Computed values

| crystal | symmetry | functional | bulk modulus K [GPa] |
|---|---|---|---|
| AsPTe3 | C2/m | PET-OMAD-S+D3(BJ) (machine-learned potential) | 59 |
| Hf3Ti2C2N3 | R3m | MACE-MPA-0 (machine-learned potential) | 256 |